Simulation summary

* LiNbO3 (space group R3c), LiNbO3-type structure, in hydrostatic tension: r2SCAN meta-GGA (remark: past the first instability in r2SCAN) shortest Li–O bond length at peak stress among bonds present in the unstrained crystal 2.12 angstrom, max. Li-O interatomic distance at max. stress (zero-strain neighbor list) 2.55 angstrom, shortest Nb–O bond length at peak stress among bonds present in the unstrained crystal 1.87 angstrom, max. Nb-O interatomic distance at max. stress (zero-strain neighbor list) 2.24 angstrom